Computed values

formula & space group & case & theory & remark & result \\
\hline
La$_{2}$RhAs$_{2}$ & #194 & (11$\bar{2}$0) slab, 6.4 Å thick film & rev-vdW-DF2 & doubtful: it includes the strain energy of another functional's geometry & surface energy γ 1.34 J/m^2 \\
Zr5Ru4Cu & P4/mmm & (110) surface, 9.1 Å film & r2SCAN & - & surface energy γ 2.08 J/m^2 \\
SrY2Sn9 & P4/mmm & neutral Sn vacancy (site 3 of 4), 24-atom cell & LDA & - & electronic DOS in a window of about ±0.4 eV centered on the Fermi energy 0.503 states/eV per atom \\
Nb8Au & I4/mmm & (100) surface, 4.8 Å film & optB88-vdW & - & electronic DOS in a window of about ±0.2 eV centered on the Fermi energy 1.000 states/eV per atom \\